DFT results

bare Ir(111) surface, surface Ir atom (bonded to H and 9 Ir, and to Si of the adsorbate; 0.1 Å above the adsorbate-free surface's top heavy atom; one of 3 alike) beside reacted SiH3(NiPr2) (split into C6H14NSi (on Ir) and 3 × H (on Ir)), adsorbed at a surface density of 0.98 × 10¹⁴ per cm²
functional: RPBE ΔSCF on r2SCAN+rVV10 geometries
remark: its lab check passed, but had no case like this; other products may be lower
E_B(Ir 4f7/2) (E_F = 0, calibrated to one experimental line): 60.50 eV
binding energy offset of the iridium 4f7/2 photoemission peak from the substrate's own peak: -0.31 eV